First-principles data

## orthorhombic CaLaGaSi [No. 38], neutral Si_i defect, 28-atom cell, from the pure elements
DFT-HSE06 results
remark: doubtful: it includes the strain energy of another functional's geometry
ΔEf: 1.3 eV

## tetragonal Cs2MgCdP2 [No. 115], neutral F_i defect, 24-atom cell, from the pure elements
DFT-HSE06 results
remark: doubtful: it includes the strain energy of another functional's geometry
ΔEf: -3.1 eV

## YAg7Al5 [C2], neutral Ag-on-Al antisite (site 2 of 3), 26-atom cell, from the pure elements
AM05 results
remark: doubtful: it includes the strain energy of another functional's geometry
ΔEf: 0.3 eV

## trigonal BaScP2O8 [No. 164], neutral V_P defect, 36-atom cell, from the pure elements
DFT-r2SCAN results
ΔEf: 14.8 eV